According to DFT-HSE06, Hf on Al's site next to Zn on Al's site in wurtzite AlN [P63mc] (charge -1, spin 1/2, about Cs symmetry, nucleus: Al with 4 N at 1.89 to 1.93 Å, 2.99 Å from the atom with the most spin, mean of 2 alike) (remark: the isotropic part lacks core polarization) has a smallest-magnitude principal component of A(²⁷Al) of 2.53 MHz, a ²⁷Al principal hyperfine constant A_ii (middle in magnitude) of 2.57 MHz and a largest-magnitude principal component of A(²⁷Al) of 25.9 MHz.